{"formula": "amorphous In-Ga-Zn-O (In:Ga:Zn = 1:1:4)", "case": "O atom (bonded to 1 In, 1 Ga and 1 Zn; 2.59 Å from the defect) at interstitial H (charge -1; as H on metal; nearest metals In at 1.8 Å, In at 2.1 Å, Zn at 2.2 Å, Zn at 2.4 Å and Zn at 3.2 Å)", "xc": "HSE06 on r²SCAN geometries", "remark": "such values missed their lab check; a learned potential made the glass; usually not the lowest form at this charge", "¹⁷O C_Q [MHz]": 4.07}
{"formula": "non-crystalline In-Ga oxide of metal composition In:Ga = 2:1", "case": "O atom (bonded to 4 In; to 3 In and 1 Ga without the defect; 2.64 Å from the defect) at an O vacancy (charge +2; the missing O was bonded to 4 In; nearest metals In at 2.2 Å, In at 2.3 Å, In at 2.3 Å, In at 2.5 Å and In at 3.6 Å)", "xc": "LAK on r²SCAN geometries", "remark": "such values missed their lab check; a learned potential made the glass", "¹⁷O C_Q [MHz]": 1.58}
{"formula": "non-crystalline In-Ga oxide of metal composition In:Ga = 1:1", "case": "O atom (bonded to 1 In and 2 Ga; 3.07 Å from the defect) at an O vacancy with one H 2.6 Å away (charge -1; as H on metal; the missing O was bonded to 2 In and 1 Ga; the metals nearest to the vacant site are Ga at 1.6 Å, In at 1.9 Å, In at 2.0 Å, Ga at 3.6 Å and In at 3.7 Å)", "xc": "LAK on r²SCAN geometries", "remark": "such values missed their lab check; a learned potential made the glass; metals trap two of the electrons, and in HSE06 such forms are almost never as stable as charge +1", "¹⁷O C_Q [MHz]": 5.40}
{"formula": "non-crystalline Ga-Zn oxide of metal composition Ga:Zn = 1:1", "case": "O atom (bonded to 1 Ga and 2 Zn at 1.84 to 1.92 Å), melt-quench model no. 4, without defects", "xc": "HSE06 on r²SCAN geometries", "remark": "such values missed their lab check; a learned potential made the glass", "¹⁷O C_Q [MHz]": 5.16}